Computed values

r2SCAN0 predicts that AgSrTeBr (space group No. 129) has a calculated Eg^dir of 2.901 eV.

PET-OMat-S (machine-learned potential) gives In2CaTe4 (space group No. 97) a formation energy of -0.64 eV atom⁻¹.

PBEsol+SOC gives Co3Mn2Pd2Ni (space group P-4m2) a density of states N(E) averaged over approximately EF ± 0.2 eV of 1.472 states/eV per atom, a largest atomic spin magnetic moment of 3.129 Bohr magnetons and a maximum on-site orbital magnetic moment (absolute value) of 0.088 Bohr magnetons.

PBEsol gives Ni4Pt2CoFe (space group No. 115) a net spin moment of 0.98 μ_B/atom.

MS0 predicts that Ru2MoNb3 (space group No. 123) ([001] axis strained uniaxially by -1.5%) has a total energy per atom referenced to zero strain of 4.651 meV per atom and an axial stress under uniaxial loading (tensile positive) of -4.474 GPa.

BEEF-vdW predicts that Pd6Fe2V (space group No. 69) ([001] axis strained uniaxially by -3%) (remark: doubtful) has a calculated energy band gap of 0.00 eV.

r2SCAN+SOC predicts that AlZn4Hf5 (space group No. 123) has an atomic volume of 17.8 Å3/atom.

PBEsol gives MnAlSn (space group P4/nmm) an atomic volume of 16.8 Å3/atom.

PBEsol gives bismuth oxysulphide (space group No. 58) ((100)-plane biaxial strain: +1%) a calculated energy band gap of 0.77 eV.

HSE06 predicts that α-trisilicon tetranitride has a unit cell dimension a of 7.742 Å, a c of 5.610 Å, a D_calc of 3.200 g/cm3, a mean NN distance of 1.724 Å, a d_min(Si–first shell) of 1.718 Å and a maximum distance from Si to its first-shell neighbors of 1.746 Å. Experimentally, it has a = 7.748, c = 5.618 Å (hexagonal, 298 K, hexagonal form with the longer c axis) and a density of 3.2 g/cm³ (α, 300 K).

MACE-MPA-0 (machine-learned potential) predicts that VNb2Mn3 (space group I4/mmm) has a bulk elastic modulus of 238 GPa.

r2SCAN predicts that Ga2In4P3As3 (space group No. 115) has a formation energy of -0.39 eV atom⁻¹.

HSE06 gives CdHg2Zn2Se5 (space group R3m) a calculated Eg^dir of 0.682 eV.

rSCAN predicts that GeSi5 (space group C222) (+3% biaxial strain in the (001) plane) has an atomic volume of 21.3 Å3/atom.

AM05 gives GaTi7N2 (space group No. 225) an atomic volume of 13.7 Å3/atom.

r2SCAN predicts that AsS (space group P63mc) (remark: doubtful: it includes the strain energy of another functional's geometry) has a ΔE relative to C2/c of 612.5 meV per atom.

PBEsol gives Cr4InTe8 (space group F-43m) (spins tetrahedral) a density of states N(E) averaged over approximately EF ± 0.4 eV of 0.438 states/eV per atom, a largest atomic spin magnetic moment of 2.789 Bohr magnetons and an energy relative to the ferromagnetically initialized state of 72.68 meV per Cr atom.

SevenNet-0 (machine-learned potential) gives NdRh6Ge4 (space group P-6m2) an elastic stiffness constant C44 of 48.40 GPa, a Hill-averaged Poisson ratio of 0.387, a longitudinal acoustic velocity (polycrystalline average) of 4.750 km/s, a polycrystalline shear wave velocity of 2.038 km/s and an elastic-constant Debye temperature TD of 271.8 K.

PET-OMat-S (machine-learned potential) gives Fe3Ti3CN5 (space group No. 156) a formation energy of -0.71 eV atom⁻¹.

OFR2 gives Si5Sn (space group No. 65) (remark: doubtful: it includes the strain energy of another functional's geometry) a formation energy of 0.63 eV atom⁻¹.

PET-OMat-S (machine-learned potential) predicts that AgCu3 (space group No. 59) has a bulk elastic modulus of 124 GPa.

PET-OMat-S (machine-learned potential) gives CdPt2Mo (space group No. 123) a shear modulus (VRH average) of 62.31 GPa, a Young's modulus (Voigt–Reuss–Hill average) of 166.8 GPa, an elastic stiffness constant C11 of 293.3 GPa, an elastic stiffness constant C12 of 90.36 GPa, an elastic stiffness constant C13 of 138.3 GPa and an elastic stiffness constant C33 of 228.1 GPa.

WC gives hexagonal Pd2Ge a density of states N(E) averaged over approximately EF ± 0.2 eV of 0.251 states/eV per atom.

r2SCAN gives Cu6HfSb (space group No. 123) (at the lattice parameters of HfNi6Sb) a density of states N(E) averaged over approximately EF ± 0.2 eV of 0.378 states/eV per atom.